According to r²SCAN+rVV10, Mg3V2O8 (Cmce) has a theoretical density of 3.55 g/cm^3, an energy above the lowest-energy combination of other phases of -31 meV atom⁻¹ and a cohesive energy of 5.81 eV per atom. In experiments on it, the density is 3.473 g/cm³ (orthorhombic, calculated from X-ray cell).
At the r²SCAN+rVV10 level, Ba2BiInSe5 (Pnma) shows a theoretical density of 5.87 g/cm^3, an energy above the lowest-energy combination of other phases of 49 meV atom⁻¹ and a cohesive energy of 3.98 eV per atom. Measurements on Ba2BiInSe5 (Cmc21) find a density of 6.049 g/cm³ (single crystal, 293 K, X-ray density, single-crystal X-ray diffraction).
According to r2SCAN, BaBiO3 (R-3) has a theoretical density of 7.24 g/cm^3, an energy above the lowest-energy combination of other phases of 120 meV atom⁻¹ and a cohesive energy of 4.44 eV per atom. In experiments on BaBiO3 (orthorhombic), the density is 7.88 g/cm³.
According to r2SCAN, beta-NaFeO2-type MgSiN2 has a theoretical density of 3.15 g/cm^3, an energy above the lowest-energy combination of other phases of -215 meV atom⁻¹ and a cohesive energy of 5.36 eV per atom. Measurements on it find a density of 3.12 g/cm³ (X-ray density, X-ray powder diffraction).
At the r²SCAN+rVV10 level, ordered Cs1.5K1.5Ba2TaO6 (F222) shows a theoretical density of 5.72 g/cm^3, an energy above the lowest-energy combination of other phases of 136 meV atom⁻¹ and a cohesive energy of 5.17 eV per atom.
According to r²SCAN+U, CuCo2O4H (R-3m) has a theoretical density of 5.87 g/cm^3 and an energy above the lowest-energy combination of other phases of 20 meV atom⁻¹.
According to r²SCAN+rVV10, Na2PtSi (I4/mmm) has a theoretical density of 3.35 g/cm^3, an energy above the lowest-energy combination of other phases of 493 meV atom⁻¹, a cohesive energy of 3.25 eV per atom and a Fermi-level density of states of 0.45 per eV per atom.
At the r2SCAN level, α-Y2Si2O7 (P-1) shows a theoretical density of 4.37 g/cm^3, an energy above the lowest-energy combination of other phases of 7 meV atom⁻¹ and a cohesive energy of 6.90 eV per atom. Experiment gives it a density of 4.18 g/cm³ (α, theoretical (X-ray) density).
At the r2SCAN level, Al24SnGe4TcO48 (P2) shows a theoretical density of 4.06 g/cm^3, an energy above the lowest-energy combination of other phases of 27 meV atom⁻¹ and a cohesive energy of 6.11 eV per atom.
According to r2SCAN, TiGe2O4 (P4_2/mbc) has a theoretical density of 4.42 g/cm^3, an energy above the lowest-energy combination of other phases of 89 meV atom⁻¹ and a cohesive energy of 5.52 eV per atom.
At the r2SCAN level, KAl11O16F2 (R-3m) shows a theoretical density of 3.26 g/cm^3 and a cohesive energy of 6.21 eV per atom.
At the r2SCAN level, BaCu3PaSe5 (C2/m) shows a theoretical density of 6.34 g/cm^3, an energy above the lowest-energy combination of other phases of -17 meV atom⁻¹ and a cohesive energy of 4.41 eV per atom.
At the r²SCAN+rVV10 level, BaYb4Te5 (R-3m) shows a theoretical density of 7.50 g/cm^3, an energy above the lowest-energy combination of other phases of 21 meV atom⁻¹ and a cohesive energy of 4.24 eV per atom.
At the r²SCAN+U level, MgFeV2O8 (P-1) shows a theoretical density of 3.62 g/cm^3 and an energy above the lowest-energy combination of other phases of 84 meV atom⁻¹.
At the r²SCAN+D4 level, Y2O2(CO3) (Cmcm) shows a theoretical density of 4.65 g/cm^3 and an energy above the lowest-energy combination of other phases of 32 meV atom⁻¹.
According to r2SCAN, Sr3Ru5O15(O2) (P-1) has a theoretical density of 4.92 g/cm^3 and a cohesive energy of 5.01 eV per atom.